Task: estimate the DFT (r2SCAN) result for hexagonal ZnPbMgSe3 (space group P63mc) (at a pressure of 6 GPa).
Answer: effective mass of electrons 0.54 m0

Q: What does mBJ give for rhombohedral In2O3?
A: The effective mass of electrons is 0.28 m0.
Experiment gives In2O3 (cubic, Ia-3) an electron mass of 0.3 m_e.

Q: What does EV93 give for monoclinic ScHOSe (space group P21/m) (keeping the LuHOSe lattice)?
A: The effective mass of electrons is 1.30 m0.

Q: What does TM give for γ-TeO2 (space group P212121) (+2.25% shear strain between [010] and [100])?
A: The effective mass of electrons is 0.73 m0.

Q: What does DFT (r2SCAN) give for rhombohedral WTl6O12 (space group R-3)?
A: The effective mass of electrons is 0.16 m0.

Q: What does WC give for monoclinic In5Br4I (space group C2/m) ([001]–[010] shear strain: +2.4%) (remark: doubtful)?
A: The effective mass of electrons is 0.23 m0.

Task: estimate the DFT (PBEsol) result for InCuGeS3 (space group Ama2).
Answer: effective mass of electrons 0.76 m0

Q: What does DFT (r2SCAN) give for rhombohedral MgHg2PbTe4 (space group R3m)?
A: The effective mass of electrons is 0.11 m0.

Task: estimate the r²SCAN+D3(BJ) result for orthorhombic CO2 (space group Pbcn) (at a pressure of 4.5 GPa).
Answer: effective mass of electrons 0.82 m0

Q: What does DFT (r2SCAN) give for monoclinic Bi2HfBaO8 (space group C2/m) (remark: doubtful: two programs disagree under PBEsol)?
A: The effective mass of electrons is 0.32 m0.

Q: What does r²SCAN+D3(BJ) give for triclinic AsF4 (space group P1)?
A: The effective mass of electrons is 1.46 m0.

Q: What does SCAN+rVV10 give for Cs4KCuO2S (space group P4/mmm)?
A: The effective mass of electrons is 0.59 m0.

Q: What does DFT (PBEsol) give for orthorhombic Al2In2B3N7 (space group Imm2)?
A: The effective mass of electrons is 0.31 m0.

Q: What does HSE06+D3 give for C2H8N2 (space group P21/c) (at 2 GPa)?
A: The effective mass of electrons is 0.60 m0.

Task: estimate the DFT (PBEsol) result for cubic BiTiBaNaO6 (space group F-43m).
Answer: effective mass of electrons 0.36 m0

Task: estimate the DFT (PBEsol) result for K3Rb3H4Br2 (space group C2).
Answer: effective mass of electrons 0.62 m0

Task: estimate the r²SCAN+D3(BJ) result for orthorhombic SeO2 (space group P212121) ([100]–[001] shear strain: +2.4%) (remark: doubtful).
Answer: effective mass of electrons 1.49 m0

Q: What does hybrid DFT (HSE06) give for tetragonal AuBaSeF (space group P4/nmm) (keeping the BaAgSeF lattice)?
A: The effective mass of electrons is 0.32 m0.

Task: estimate the DFT (PBEsol) result for AgAlPbSe4 (space group I-4) (remark: doubtful: the gap is so narrow that the bands may be inverted).
Answer: effective mass of electrons 0.06 m0

Q: What does DFT (PBEsol) give for tetragonal Ca4AsSe2Cl (space group I4/mmm) (remark: doubtful)?
A: The effective mass of electrons is 0.39 m0.

Q: What does DFT (r2SCAN) give for rhombohedral Au3K2FrSb2 (space group R-3m) (remark: doubtful)?
A: The effective mass of electrons is 0.26 m0.

Task: estimate the DFT (r2SCAN) result for Ag2POF5 (space group Imm2) (on the lattice of Ag2AsOF5).
Answer: effective mass of electrons 0.59 m0

Q: What does DFT (PBEsol) give for trigonal ThLi2As2 (space group P-3m1)?
A: The effective mass of electrons is 0.51 m0.

Q: What does DFT (r2SCAN) give for Mg5SSe4 (space group Immm) (remark: doubtful)?
A: The effective mass of electrons is 0.31 m0.

Task: estimate the DFT (r2SCAN) result for SrO3 (space group P-421m).
Answer: effective mass of electrons 1.12 m0

Task: estimate the DFT (PBEsol) result for monoclinic AlKSe2 (space group C2/c).
Answer: effective mass of electrons 0.25 m0

Task: estimate the rMS-RPBEl result for trigonal Bi2PbO6 (space group P-31m).
Answer: effective mass of electrons 0.37 m0

Task: estimate the HSE12 result for orthorhombic SnH3Cl (space group Cmc21).
Answer: effective mass of electrons 0.50 m0

Task: estimate the TASK result for LiNbO3-type ZnGeO3 (space group R3c) (at a pressure of 3 GPa).
Answer: effective mass of electrons 0.29 m0

Task: estimate the DFT (LDA) result for MgZn4SeTe4 (space group R3m).
Answer: effective mass of electrons 0.10 m0

Task: estimate the vdW-DF-C09 result for triclinic Na2H16SO12 (space group P-1) ((001)-plane biaxial strain: +2.25%).
Answer: effective mass of electrons 0.53 m0

Q: What does mBJ give for rhombohedral ScGe3O6H3 (space group R3m)?
A: The effective mass of electrons is 0.98 m0.